First-principles data

| Crystal | Case | Functional | Remark | Quadrupole coupling C_Q of ¹⁷O [MHz] |
|---|---|---|---|---|
| amorphous InGaZnO₄ (a-InGaZnO₄) | O atom (bonded to 1 In and 2 Ga; 3.26 Å from the defect) at interstitial H (charge +1; as a hydroxyl; nearest metals In at 2.6 Å, Ga at 2.7 Å, Zn at 2.7 Å, Zn at 2.8 Å and Ga at 3.0 Å) | HSE06 on r2SCAN geometries | such values missed their lab check; a learned potential made the glass | 5.16 |